Calculated properties

Crystal  Space group  System  Functional  Specific surface energy [J m-2]
MoGeSi  #107  (110) face, film thickness 9.3 Å  PET-OMat-S (machine-learned potential)  1.7
B3NP2  #44  (100) face, film thickness 6.0 Å  r²SCAN  1.2
aurostibite (gold diantimonide)  -  (001) face, film thickness 6.8 Å  MACE-MPA-0 (machine-learned potential)  0.4
β-iron monoboride  -  (001) face, film thickness 6.0 Å  PBE  2.7